First-principles data

Within transition-state theory with Eckart tunneling on ωB97M-V//ωB97X-D3(BJ), Ti(CH3)Cl3 + SiF2 → Ti(SiF2CH3)Cl3 (insertion, gas phase) (remark: this method missed its lab check on rates; may be far slower at low pressure) is found to have a log10 of the reaction probability per collision (100 °C, high-pressure limit) of -6.4, a log10 of the reaction probability per collision (200 °C, high-pressure limit) of -6.1, a log10 of the reaction probability per collision (300 °C, high-pressure limit) of -5.9 and a log10 of the reaction probability per collision (400 °C, high-pressure limit) of -5.8.
Within transition-state theory with Eckart tunneling on ωB97M-V//ωB97X-D3(BJ), the gas-phase abstraction Sn(CH3)4 + CH3 → Sn(CH2)(CH3)3 + CH4 is found to have a log10 of the reaction probability per collision (100 °C, high-pressure limit) of -9.1, a log10 of the reaction probability per collision (200 °C, high-pressure limit) of -8.0, a log10 of the reaction probability per collision (300 °C, high-pressure limit) of -7.2 and a log10 of the reaction probability per collision (400 °C, high-pressure limit) of -6.5.
the gas-phase abstraction Cu(hfac)(cod) + OH → Cu(cyclo[CH2CH2CHCHCH2CHCHCH])(hfac) + H2O (cod: 1,5-cyclooctadiene, hfac: hexafluoroacetylacetonate) was studied in transition-state theory with Eckart tunneling on ωB97M-V//ωB97X-D3(BJ) (remark: not checked against measurements; overstated, as the saddle lies below the reactants), where its log10 of the reaction probability per collision (100 °C, high-pressure limit) equals 0.0, its log10 of the reaction probability per collision (200 °C, high-pressure limit) equals -0.1, its log10 of the reaction probability per collision (300 °C, high-pressure limit) equals -0.4 and its log10 of the reaction probability per collision (400 °C, high-pressure limit) equals -0.9.
the gas-phase silylation reaction VCl4 + SiH4 → V(SiH3)Cl3 + HCl was studied in transition-state theory with Eckart tunneling on ωB97M-V//ωB97X-D3(BJ) (remark: not checked against measurements), where its log10 of the reaction probability per collision (100 °C, high-pressure limit) equals -25.2, its log10 of the reaction probability per collision (200 °C, high-pressure limit) equals -20.5, its log10 of the reaction probability per collision (300 °C, high-pressure limit) equals -17.4 and its log10 of the reaction probability per collision (400 °C, high-pressure limit) equals -15.2.
gas-phase ligand exchange between Sn(CH3)4 and GeH4 to form SnH(CH3)3 and GeH3CH3 was studied in transition-state theory with Eckart tunneling on ωB97M-V//ωB97X-D3(BJ) (remark: not checked against measurements), where its log10 of the reaction probability per collision (100 °C, high-pressure limit) equals -43.4, its log10 of the reaction probability per collision (200 °C, high-pressure limit) equals -34.9, its log10 of the reaction probability per collision (300 °C, high-pressure limit) equals -29.4 and its log10 of the reaction probability per collision (400 °C, high-pressure limit) equals -25.5.
Within transition-state theory with Eckart tunneling on ωB97M-V//ωB97X-D3(BJ), the gas-phase oxidative addition of CH4 to Co(CH2CHCH2)(CO)2 to form CoH(CH2CHCH2)(CH3)(CO)2 (remark: this method missed its lab check on rates; may be far slower at low pressure) is found to have a log10 of the reaction probability per collision (100 °C, high-pressure limit) of -21.6, a log10 of the reaction probability per collision (200 °C, high-pressure limit) of -17.9, a log10 of the reaction probability per collision (300 °C, high-pressure limit) of -15.5 and a log10 of the reaction probability per collision (400 °C, high-pressure limit) of -13.8.
the reaction of SiCl(CH3)3 with HBr to form SiBrCl(CH3)2 and CH4 in the gas phase was studied in transition-state theory with Eckart tunneling on ωB97M-V//ωB97X-D3(BJ) (remark: this method missed its lab check on rates), where its log10 of the reaction probability per collision (100 °C, high-pressure limit) equals -24.4, its log10 of the reaction probability per collision (200 °C, high-pressure limit) equals -20.1, its log10 of the reaction probability per collision (300 °C, high-pressure limit) equals -17.3 and its log10 of the reaction probability per collision (400 °C, high-pressure limit) equals -15.4.
the reaction of MoO2BrI with HI to form MoO2I2 and HBr in the gas phase was studied in transition-state theory with Eckart tunneling on ωB97M-V//ωB97X-D3(BJ) (remark: this method missed its lab check on rates), where its log10 of the reaction probability per collision (100 °C, high-pressure limit) equals -13.1, its log10 of the reaction probability per collision (200 °C, high-pressure limit) equals -11.2, its log10 of the reaction probability per collision (300 °C, high-pressure limit) equals -10.0 and its log10 of the reaction probability per collision (400 °C, high-pressure limit) equals -9.1.